Calculated properties

We ran rigid-ion Morse (force field) on gittinsite (CaZrSi2O7) and found that its isotropic shear modulus μ (Hill approximation) is 61.09 GPa, its Hill-averaged Young's modulus is 162.5 GPa, its isotropic Poisson ratio (VRH) is 0.330, its polycrystalline longitudinal sound velocity is 8.198 km/s, its polycrystalline transverse sound velocity is 4.126 km/s and its Debye temperature (elastic) is 592.0 K. We ran GGA-PBEsol on a slab cut parallel to the (110) plane of Sc2HfGa (with a thickness of about 9 Å, orientation given in the ordered crystal's own axes) and found that its mean density of states in a window of roughly ±0.2 eV centred on EF is 1.242 states/eV per atom. We ran GGA-PBEsol on the (100) surface plane of orthorhombic Ni3Cu [Imm2] (7.4 Å thick film) and found that its workfunction is 4.61 eV. We ran r²SCAN on a neutral Al-on-Sc antisite in Sc2GaAlN4 [C2/m] (32-atom cell, from the pure elements) and found that its formation energy is 1.73 eV. When an arsenic-on-selenium substitution (next to 2 Ta and 1 Zr) in triclinic Zr2TaSe6 [P-1] (1/24 substitution) is calculated with r²SCAN, the mean density of states in a window of roughly ±0.4 eV centred on EF is 0.297 states/eV per atom. When the (010) surface of CdZn2STe2 [Imm2] (12.8 Å film) is calculated with HSE06, the calculated energy band gap is 1.88 eV. We ran DD-PBE0 on Sr2ZrSnO6 [P21/c] and found that its calculated largest eigenvalue gap in the neighborhood of the Fermi level is 6.683 eV and its calculated HOMO-LUMO energy gap ΔEHL is 6.683 eV. We ran GGA-PBEsol on a calcium-on-indium substitution in rock salt indium(II) selenide [Fm-3m] (1/16 substitution) and found that its ΔE_sub is -2.76 eV.